First-principles data

* Si3N4 on Si(111), N atom (bonded to 1 H at 1.02 Å and 2 Si at 1.71 to 1.76 Å; 2.9 Å from the defect's centre; 5.6 Å into the amorphous Si3N4 from the other interface) at an N vacancy (charge +1; 3.6 Å into the amorphous Si3N4 from the interface) in a stack: HSE06 hybrid DFT (remark: one small model of the interface; atoms move off their sites) intrinsic-atomic-orbital (IAO) charge of N (ground state) -1.00 e